Calculated properties

ordered TiPtPdIn0.5Al0.5 (P-4m2) was studied in DFT-r2SCAN (remark: without LO-TO splitting), where its maximum zone-center phonon frequency (no LO-TO splitting) equals 301 1/cm.

Ag1 Cu1 Sc2 Se4 (Cm) (under 3 GPa) was studied in DFT-r2SCAN (remark: without LO-TO splitting), where its maximum zone-center phonon frequency (no LO-TO splitting) equals 289 1/cm.

B1 Ga2 P3 (Imm2) was studied in PET-MAD-S 1.6 (machine-learned potential) (remark: without LO-TO splitting), where its maximum zone-center phonon frequency (no LO-TO splitting) equals 673 1/cm.

Within DFT-HSE06, Sr4ZnIn (P4/mmm) (remark: without LO-TO splitting) is found to have a maximum zone-center phonon frequency (no LO-TO splitting) of 114 1/cm.

Cd2SnGeN4 (I-4) (on the lattice of Zn2SnGeN4) was studied in DFT-PBEsol (remark: without LO-TO splitting), where its maximum zone-center phonon frequency (no LO-TO splitting) equals 852 1/cm.

Au2 Ba1 In2 Mg1 (P-3m1) was studied in HSEsol (remark: without LO-TO splitting), where its maximum zone-center phonon frequency (no LO-TO splitting) equals 194 1/cm.

Pt3Cd (Pm-3m) (on the lattice of Pt3In) was studied in PET-MAD-S 1.6 (machine-learned potential) (remark: without LO-TO splitting), where its maximum zone-center phonon frequency (no LO-TO splitting) equals 182 1/cm.

lithium metathioborate (I-42d) was studied in DFT-PBEsol (remark: without LO-TO splitting), where its maximum zone-center phonon frequency (no LO-TO splitting) equals 694 1/cm.

Within DFT-r2SCAN, Mn1 O6 Sn1 Sr2 (I4/m) (remark: without LO-TO splitting) is found to have a maximum zone-center phonon frequency (no LO-TO splitting) of 785 1/cm.

La2PSb (P4/mmm) was studied in DFT (LDA) (remark: without LO-TO splitting), where its maximum zone-center phonon frequency (no LO-TO splitting) equals 176 1/cm.

ordered Cs0.5K0.5RbTe (P-3m1) was studied in PET-OMAD-S+D3(BJ) (machine-learned potential) (remark: without LO-TO splitting), where its maximum zone-center phonon frequency (no LO-TO splitting) equals 120 1/cm.

Ga1 Pt7 (Fm-3m) was studied in GFN1-xTB (tight binding) (remark: without LO-TO splitting), where its maximum zone-center phonon frequency (no LO-TO splitting) equals 167 1/cm.